First-principles data

[Boltzmann equation in PET-MAD, on a structure that the potential relaxed and DFT didn't] orthorhombic BeTi4N2 in Cmcm, temperature: 300 (remark: without scattering by electrons; metallic, and in good metals electrons carry most of the heat; the lattice part leaves out scattering by electrons, so may be too high): lattice contribution to the thermal conductivity along b at 300 K (Boltzmann transport, ML interatomic potential) = 31.41 W/(m·K), lattice thermal conductivity along the c axis at 300 K (BTE, MLIP) = 28.19 W/(m·K)